First-principles data

formula; case; method; elastic dipole P at charge +1, Fermi level at the valence band maximum, with Pij = P δij (positive for expansion of the host) [eV]
indium monophosphide; Sb atom occupying an In lattice site, minimum-energy configuration at every charge state; r²SCAN; 3.8